{"compound": "wurtzite GaN", "space_group": "P63mc", "system": "Be on Ga's site next to a vacancy of N, charge 0, C3v symmetry", "method": "RPBE at r2SCAN's lattice", "mean distance from Be to 3 N neighbours (for the defect's Be) [Å]": 1.696}